At the r2SCAN+rVV10 level, Fm-3m TiN(100) on Fm-3m TaN(100) shows a work of interfacial separation of 3.69 J m-2, a shortest nearest-neighbour distance across the interface of 2.12 Å and a ΔΦ (TiN relative to TaN) of -0.164 eV.
According to r2SCAN+rVV10 with HSE06 band edges, MoO<sub>3</sub>(100) grown on Cu<sub>3</sub>VSe<sub>4</sub>(110) has a valence-band offset (MoO<sub>3</sub> minus Cu<sub>3</sub>VSe<sub>4</sub>) of -2.61 eV and a conduction-band offset (MoO<sub>3</sub> minus Cu<sub>3</sub>VSe<sub>4</sub>) of -1.11 eV.
According to r2SCAN+rVV10 with HSE06 band edges, In<sub>2</sub>Si<sub>2</sub>O<sub>7</sub>(110) grown on FeAs<sub>2</sub>(010) has a valence-band offset (In<sub>2</sub>Si<sub>2</sub>O<sub>7</sub> minus FeAs<sub>2</sub>) of -3.08 eV and a conduction-band offset (In<sub>2</sub>Si<sub>2</sub>O<sub>7</sub> minus FeAs<sub>2</sub>) of 0.374 eV.
At the r2SCAN+rVV10 with HSE06 band edges level, Pnna GeAsSe(001) on P-421m BaS3(001) shows a valence-band offset (GeAsSe minus BaS<sub>3</sub>) of 0.614 eV and a conduction-band offset (GeAsSe minus BaS<sub>3</sub>) of 0.440 eV.
According to r2SCAN+rVV10, the LiNbO<sub>2</sub>(0001)/SiSe<sub>2</sub>(100) interface has a work of interfacial separation of 0.273 J m-2, a shortest nearest-neighbour distance across the interface of 2.67 Å and an interface dipole Δ of -2.06 eV.
According to r2SCAN+rVV10, R-3m BaNiF6(11-20) on P21/m TiS3(001) has a work of interfacial separation of 0.300 J m-2, a shortest nearest-neighbour distance across the interface of 2.67 Å and an interface dipole Δ of 1.42 eV.
According to HSE06 + SOC, a Zn<sub>x</sub>Cd<sub>1−x</sub>Se (x = 0.1875)/Cd<sub>0.5</sub>Mg<sub>0.5</sub>S<sub>0.4375</sub>Se<sub>0.5625</sub> heterostructure on a (001) Zn<sub>0.25</sub>Cd<sub>0.75</sub>Se substrate has a conduction-band offset (Cd<sub>0.5</sub>Mg<sub>0.5</sub>S<sub>0.4375</sub>Se<sub>0.5625</sub> minus Zn<sub>0.1875</sub>Cd<sub>0.8125</sub>Se) of 0.522 eV, a valence-band offset (Zn<sub>0.1875</sub>Cd<sub>0.8125</sub>Se minus Cd<sub>0.5</sub>Mg<sub>0.5</sub>S<sub>0.4375</sub>Se<sub>0.5625</sub>) of 0.540 eV, a calculated bandgap of Zn<sub>0.1875</sub>Cd<sub>0.8125</sub>Se of 1.49 eV and a calculated bandgap of Cd<sub>0.5</sub>Mg<sub>0.5</sub>S<sub>0.4375</sub>Se<sub>0.5625</sub> of 2.55 eV.
According to r2SCAN+rVV10, the ZnTe(111)B/Bi<sub>4</sub>Te<sub>3</sub>(10-14) interface has a work of interfacial separation of 0.572 J m-2, a shortest nearest-neighbour distance across the interface of 2.66 Å and an interface dipole Δ of 1.10 eV.
At the r2SCAN level, an amorphous SiO<sub>2</sub>/HfO<sub>2</sub> gate stack with 75% Nd–25% Ta oxide dipole layer (remark: a learned potential made the glass) shows a ΔVt of -0.455 V, an extra thickness of 2.85 Å and an energy per cation relative to the crystalline oxide of -0.311 eV.
According to r2SCAN+rVV10, the TiNb<sub>3</sub>O<sub>6</sub>(10-11)/SrTiO<sub>3</sub>(110) interface has a work of interfacial separation of 1.83 J m-2, a shortest nearest-neighbour distance across the interface of 1.81 Å and an interface dipole Δ of 0.380 eV.
According to r2SCAN+rVV10 with HSE06 band edges, the rubidium hexachloroplatinate (111)/strontium fluoride (111) heterointerface has a valence-band offset (Rb<sub>2</sub>PtCl<sub>6</sub> minus SrF<sub>2</sub>) of 1.69 eV and a conduction-band offset (Rb<sub>2</sub>PtCl<sub>6</sub> minus SrF<sub>2</sub>) of -4.36 eV.
At the r2SCAN+rVV10 level, Co(0001) on a BaSO<sub>4</sub>(001) substrate shows a separation between the metal and substrate slabs of 2.25 Å.
At the r2SCAN level, Hf6C5 (space group C2/m) shows a calculated density of 12.51 g/cm³, an energy relative to competing phases of -14 meV per atom, a cohesive energy of 7.97 eV/atom and a density of states at the Fermi level of 0.21 per eV per atom.
According to r2SCAN+rVV10 with HSE06 band edges, monolayer ZrSe2 on Pt(111) (remark: the sheet didn't stay whole; this method failed a lab check: a barrier's change between two contacts, against spectra) has a Schottky barrier Φ<sub>n</sub> of 0.506 eV and a Schottky barrier Φ<sub>p</sub> of 0.536 eV.
According to r2SCAN with hybrid band edges, 4H-SiC covered by a-Sc<sub>0.6</sub>Ti<sub>0.4</sub>O<sub>1.24</sub>N<sub>0.31</sub> (remark: a learned potential made the glass) has a valence band offset (VBO, hole barrier) of 1.25 eV.
According to r2SCAN+rVV10 with HSE06 band edges, a film of TaS<sub>2</sub>(0001) on Ca<sub>2</sub>Ge(100) (remark: this method failed a lab check: a barrier's change between two metals on one substrate) has a Schottky barrier Φ<sub>n</sub> of 0.828 eV and a Schottky barrier Φ<sub>p</sub> of -0.134 eV.
According to r2SCAN, MgZn3Te4 (space group I-42m) has an E<sub>f</sub> of -0.7 eV/atom.
At the r2SCAN level, CaCuGe2 (space group Cmcm) shows a volume of 19 Å3/atom.
At the r2SCAN+rVV10 with HSE06 band edges level, F-43m AlAs(110) on P63mc GaN(11-20) shows a valence-band offset (AlAs minus GaN) of 1.11 eV and a conduction-band offset (AlAs minus GaN) of -0.107 eV.
According to r2SCAN+rVV10, the Hf(10-10)/Ca<sub>2</sub>Al<sub>2</sub>O<sub>5</sub>(110) interface has a shortest nearest-neighbour distance across the interface of 2.02 Å and an interface dipole Δ of 2.51 eV.
At the r2SCAN+rVV10 level, the HgCdTe<sub>2</sub>(100) [zincblende (110)]/Cu<sub>3</sub>NbSe<sub>4</sub>(110) interface shows a work of interfacial separation of 0.514 J m-2, a shortest nearest-neighbour distance across the interface of 2.48 Å and an interface dipole Δ of 0.0183 eV.
According to r2SCAN+rVV10, Fm-3m TiN(100) on I41/amd LuPO4(110) has a shortest nearest-neighbour distance across the interface of 2.21 Å and an interface dipole Δ of -0.444 eV.
According to r2SCAN, ScY<sub>3</sub>O (space group Pm-3m) has a bulk modulus K of 66 GPa.
At the r2SCAN+rVV10 with HSE06 band edges level, ZrSe<sub>2</sub>(0001) grown on AgGaS<sub>2</sub>(110) shows a valence-band offset (ZrSe<sub>2</sub> minus AgGaS<sub>2</sub>) of 0.701 eV and a conduction-band offset (ZrSe<sub>2</sub> minus AgGaS<sub>2</sub>) of -0.724 eV.